Computed values

Q: What does HSE06//r2SCAN+rVV10 give for β-Si3N4(0001) with 6.0 F and 6.0 NH per nm², after adsorbing 0.7 HF per nm² (1.50 nm² cell)?
A: The E<sub>VBM</sub> − E<sub>vac</sub> for the upper half of the slab is -7.02 eV and the conduction band edge of the slab's upper half on the absolute (vacuum) scale is -0.95 eV.

Q: What does r2SCAN give for the (V<sub>N</sub> + H<sub>i</sub>) complex in gallium nitride (charge state 0) (remark: the vacancy's electrons may be shared out unevenly)?
A: The mean Bader charge on 2 Ga atoms at 1.8 Å from the defect centre is 1.51 e, the mean Bader charge on 2 Ga atoms at 2.2 Å from the defect centre is 1.08 e, the mean Bader charge on 4 N atoms at 2.9 Å from the defect centre is -1.60 e, the Bader effective charge of an individual Ga atom at a distance of 2.9 Å from the defect center is 1.62 e, the Bader effective charge of an individual N atom at a distance of 3.1 Å from the defect center is -1.59 e and the mean Bader charge on 2 N atoms at 3.2 Å from the defect centre is -1.60 e.

Q: What does r2SCAN with semicore states give for an O atom (bonded to 1 In, 1 Ga and 1 Zn at 1.86 to 2.10 Å) in amorphous InGaZnO4 of low density (5.53 g/cm³) (defect-free, quenched sample 8) (remark: such values missed their lab check; a learned potential made the glass)?
A: The ¹⁷O quadrupole coupling constant (C_Q) is 4.33 MHz.

Task: estimate the scalar-relativistic LDA result for a pair of neutral Sc and Mn atoms in vacuum (lowest-energy electronic solution found, classical scattering integral over the repulsive part of the pair potential, energy as E<sub>CM</sub>) (remark: not checked against measurements).
Answer: MTCS at 100 eV 2.82 Å², MTCS at 300 eV 1.77 Å², MTCS at 1000 eV 0.974 Å² and MTCS at 3000 eV 0.474 Å²

Q: What does r2SCAN+rVV10 give for single Pb atom on free-standing ML 1T-PtS<sub>2</sub> with a top-bottom S vacancy pair at the shortest possible separation (remark: this method missed its lab check; the empty opening is metastable)?
A: The binding energy at the most stable site, relative to the free atom (positive = bound) is 4.01 eV, the transition-state energy for penetration relative to the free atom is -2.00 eV, the most favorable site energy measured from bulk lead is -0.91 eV and the transition-state energy of through-layer migration, bulk lead as reference is 1.10 eV.

Q: What does PBEsol give for the migration of a substitutional Ti impurity atom into a neighboring V_Ag in silver (Fm-3m, no. 225) (migration path of 2.9 Å, initial-to-final site vector (0, 0.5, 0.5) in crystal coordinates) (remark: not checked against measurements; not relaxed in its magnetic state)?
A: The migration energy E<sub>m</sub> is 0.66 eV.

Q: What does HSE06-D3(BJ)//r2SCAN+rVV10 give for the reaction GeH2* → Ge* + H2(g) (elimination from an adsorbed fragment; the group's H leaves with one of its own H atoms) bridging the two atoms of one dimer (Si and Si) on clean Si(001)-(2×1) apart from the reaction site (in-plane supercell area 2.36 nm²) (remark: not checked against measurements)?
A: The reaction energy to the separated products is 0.98 eV.

Q: What does transition-state theory on HSE06-D3(BJ)//r2SCAN+rVV10 give for tetrakis(dimethylamido)hafnium adsorbed on a full inhibitor layer of hexamethyldisilazane (bound by SiMe3(NHSiMe3) + H* → SiC3H9* + SiC3H11N; 2.5 per nm²), less one molecule per cell, on amorphous HfO2 with 6.7 OH per nm² (1.19 nm² cell, gas at 10 Pa) (remark: not checked against measurements; one patch of a glass that a learned potential made; with estimated vibrations)?
A: The log10 of the equilibrium fractional coverage by the intact molecule at 250 °C, ignoring reactions is -4.3.

Task: estimate the r2SCAN result for defect complex V_O + 2 H near the heterointerface of an amorphous HfO<sub>2</sub> film on amorphous InGa<sub>3</sub>Zn<sub>2</sub>O<sub>8</sub> (a-InGa<sub>3</sub>Zn<sub>2</sub>O<sub>8</sub> side of interface 1, d = 1.4 Å) (remark: one site in one model; includes a wider rearrangement of the stack; not checked against measurements).
Answer: energy released on binding 2 free H atoms at constant charge +1 4.51 eV

Task: estimate the DD-PBE0 + transition-state theory with r2SCAN prefactors result for an O vacancy in amorphous Ga-Zn oxide (Ga:Zn = 2:1) (168-atom sample no. 1) (remark: a learned potential made the glass; not checked against measurements).
Answer: log₁₀(D / cm² s⁻¹) in charge state +2 at 100 °C -29.7, log₁₀(D / cm² s⁻¹) in charge state +2 at 200 °C -23.7, log₁₀(D / cm² s⁻¹) in charge state +2 at 300 °C -19.8 and log₁₀(D / cm² s⁻¹) in charge state +2 at 400 °C -17.1

Task: estimate the LAK on r2SCAN geometries result for an O atom (bonded to 4 In at 2.11 to 2.23 Å) in amorphous mixed oxide of indium, gallium and zinc in the atomic proportions 10:1:1 (melt-quench model no. 3, without defects) (remark: such values missed their lab check; a learned potential made the glass).
Answer: ¹⁷O quadrupole coupling constant (C_Q) -1.65 MHz

Task: estimate the r2SCAN+rVV10//rev-vdW-DF2 result for Al/Sc-terminated Al<sub>3</sub>Sc(111) with adsorbed CH<sub>3</sub>CHCH (remark: the same calculation in rev-vdW-DF2 missed its lab check).
Answer: formation energy (reference species: CH<sub>4</sub>(g), H<sub>2</sub>(g)) 2.78 eV

Q: What does r2SCAN give for a Zn atom (bonded to 4 O at 1.89 to 2.05 Å) in amorphous oxide of In and Zn in the atomic ratio 1:1 (melt-quench model no. 4, without defects) (remark: such values missed their lab check; a learned potential made the glass)?
A: The ⁶⁷Zn quadrupolar coupling constant C_Q is 27.0 MHz and the EFG asymmetry parameter η is 0.52.

Q: What does ωB97M-V//ωB97X-D3(BJ) give for F⁻ formation from gas-phase RhF<sub>6</sub>⁻ by neutral loss of RhF<sub>5</sub> (remark: not checked against measurements; far from the other functionals)?
A: The energy of dissociation at 0 K is 5.14 eV.

Task: estimate the ωB97X-D3(BJ) result for gaseous Fe(C2H4)(CO)3 (name: tricarbonyl(ethylene)iron) (remark: a ground state's spin is unsure).
Answer: lowest Hirshfeld spin population among the carbonyl ligands -0.04 and highest Hirshfeld spin population on one carbonyl ligand 0.04

Task: estimate the ωB97M-V//PBE0-D3(BJ) result for the gas-phase reaction TiCp(OMe)3 + SiH4 → TiCpH(OMe)2 + SiH3(OMe) (remark: not checked against measurements).
Answer: one-step barrier height in enthalpy at 298 K with respect to the free reactants 46.0 kJ mol⁻¹, ΔG‡ (298 K, 1 bar), one step, relative to separated reactants 99 kJ mol⁻¹, ΔG‡ (500 K, 1 bar), one step, relative to separated reactants 134 kJ mol⁻¹ and ΔG‡ (700 K, 1 bar), one step, relative to separated reactants 169 kJ mol⁻¹

Task: estimate the scalar-relativistic r2SCAN result for an isolated pair of neutral O and Cr atoms (lowest electronic state found).
Answer: relative energy E<sub>rel</sub> of the second-lowest vs. the lowest electronic configuration found at 0.125 Å 0.34 eV, relative energy E<sub>rel</sub> of the second-lowest vs. the lowest electronic configuration found at 0.15 Å 0.32 eV, relative energy E<sub>rel</sub> of the second-lowest vs. the lowest electronic configuration found at 0.2 Å 0.19 eV, relative energy E<sub>rel</sub> of the second-lowest vs. the lowest electronic configuration found at 0.25 Å 0.71 eV, relative energy E<sub>rel</sub> of the second-lowest vs. the lowest electronic configuration found at 0.3 Å 0.86 eV and relative energy E<sub>rel</sub> of the second-lowest vs. the lowest electronic configuration found at 0.35 Å 0.73 eV

Q: What does transition-state theory on RPBE//r2SCAN+rVV10 give for the reaction O-Mo(NMe2)3* → O-MoH(NMe2)2* + MeN=CH2 (β-hydride elimination; following O-H* + Mo(NMe2)4 → O-Mo(NMe2)3* + HNMe2; the grafted Mo is bonded to one O of the surface) on α-cristobalite SiO2(101) with 4.9 single silanols per nm² (1.63 nm² cell) (remark: not checked against measurements; the products lie above the transition state)?
A: The log₁₀ of the first-order rate constant for barrier crossing at 100 °C, in s⁻¹ is 0.4, the log₁₀ of the first-order rate constant for barrier crossing at 200 °C, in s⁻¹ is 2.9, the log₁₀ of the first-order rate constant for barrier crossing at 300 °C, in s⁻¹ is 4.6 and the log₁₀ of the first-order rate constant for barrier crossing at 400 °C, in s⁻¹ is 5.8.

Task: estimate the LAK + Boltzmann transport with a constant mean free path result for pyrite-type osmium dioxide (crystal structure from r2SCAN) (remark: the same calculation in r2SCAN missed its lab check).
Answer: Hall carrier density at 295 K from the absolute value of the average Hall coefficient 1.06 ×10²² cm⁻³ and ratio of Hall mobility to mean free path (in nm) at 295 K 3.93 cm²/Vs

Task: estimate the HSE06 on r2SCAN+rVV10 geometries result for a free-standing (001) film of 6 cation layers cut from non-polar orthorhombic (Pbcn) Hf0.5Zr0.5O2 (indexed on a 5.0 × 5.7 × 5.2 Å cell, Hf and Zr in alternate planes, with 2 H2O taken up on each face per 28 Å² cell) (remark: not checked against measurements; sensitive to the arrangement of H; the k-mesh can miss a band edge).
Answer: mean ionization potential (IP) of the top and bottom surfaces 7.79 eV, mean of the top- and bottom-surface EAs 1.67 eV and calculated band gap E<sub>g</sub> (counting any surface states) 6.11 eV

Task: estimate the r2SCAN-D4//PBE0-D3(BJ) result for the gas-phase reaction SiH3(OiPr) → SiH2(OiPr) + H.
Answer: bond dissociation enthalpy at 298 K 365.2 kJ mol⁻¹

Task: estimate the rev-vdW-DF2 result for SiH3 adsorbed on bare W(110) (coverage 0.88 per nm², intact) (remark: partly dissociated, with a bond stretched by over 18%).
Answer: shortest bond from adsorbate Si to surface W 2.50 Å

Q: What does HSE06+rVV10 on r2SCAN+rVV10 geometries give for one Pd atom on free-standing pristine monolayer 1H-WSe2, at 4% biaxial tension (remark: the same calculation in r2SCAN+rVV10 missed its lab check)?
A: The binding energy at the most stable site, relative to the free atom (positive = bound) is 2.15 eV and the transition-state energy for penetration relative to the free atom is 0.13 eV.

Task: estimate the transition-state theory on PBEsol with r2SCAN+rVV10's prefactor result for an Mo adatom at a close-packed step on Mo(110) with Al at alternate step-edge sites (remark: the same calculation in r2SCAN+rVV10 missed its lab check on barriers; the adatom is metastable, as it's lower once it enters or rearranges the surface; the added element's arrangement is assumed).
Answer: k<sub>hop</sub>,down per path (T = 25 °C) 3.2e-26 s⁻¹, k<sub>hop</sub>,down per path (T = 100 °C) 1.6e-18 s⁻¹, k<sub>hop</sub>,down per path (T = 250 °C) 9.9e-10 s⁻¹ and k<sub>hop</sub>,down per path (T = 400 °C) 7.4e-05 s⁻¹